Computed values

- Heusler InZrNi2: r2SCAN E_form -0.4 eV/atom